Calculated properties

Within HSE, $\mathrm{In_{Pb}}$ in B1 PbSe (with the pure elements as reservoirs) (remark: not checked against measurements) is found to have a defect formation energy with E$_{F}$ halfway between the VBM and CBM of 0.26 eV, a q minimizing the formation energy E$_{f}$(q) at E$_{F}$ = E$_{g}$/2 above the VBM of 1 e, a formation energy at the VBM for charge state +1 of -0.10 eV and a formation energy at the VBM for charge state -1 of 1.02 eV.
the reaction AlCpI2* → AlI2* + (Cp)* on Al-terminated NiAl(100) was studied in harmonic transition-state theory on rev-vdW-DF2 (remark: this method missed its lab check on barriers; an adsorbate's ring lies on the surface, and has nearly left its metal), where its log₁₀ of the forward rate constant k$_{f}$ (s⁻¹) at 200 °C equals 12.5, its log₁₀ of the forward rate constant k$_{f}$ (s⁻¹) at 300 °C equals 12.7 and its log₁₀ of the forward rate constant k$_{f}$ (s⁻¹) at 400 °C equals 12.8.